Calculated properties

## BaRh2Cd [R-3m]
DFT-r2SCAN results
lattice constant a: 4.651 Å
unit-cell edge length c: 16.32 Å
density ρ: 7.422 g cm⁻³
average nearest-neighbor distance: 2.733 Å

## ordered Mg$_{0.5}$Zn$_{0.5}$O [P$\bar{6}$m2, no. 187], at a pressure of 1.5 GPa
DFT-PBEsol results
lattice constant a: 3.464 Å
unit-cell edge length c: 4.266 Å
density ρ: 4.559 g cm⁻³
average nearest-neighbor distance: 2.000 Å
shortest O–X distance (X in the first shell): 2.000 Å
largest O–ligand distance in the first coordination shell: 2.133 Å

## rhombohedral MoS$_{2}$, at a pressure of 1 GPa
rev-vdW-DF2 results
lattice constant a: 3.163 Å
unit-cell edge length c: 18.13 Å
density ρ: 5.077 g cm⁻³
average nearest-neighbor distance: 2.406 Å
shortest Mo–X distance (X in the first shell): 2.406 Å
largest Mo–ligand distance in the first coordination shell: 2.407 Å
expt.: MoS2 (3R, R3m) at ambient pressure: a = 3.17, c = 18.38 Å, density 5.0098 g/cm³ (single crystal)

## MgRu$_{2}$Al$_{3}$ [P4/mmm, no. 123]
DFT-r2SCAN results
lattice constant a: 3.074 Å
unit-cell edge length c: 9.347 Å
density ρ: 5.781 g cm⁻³
average nearest-neighbor distance: 2.595 Å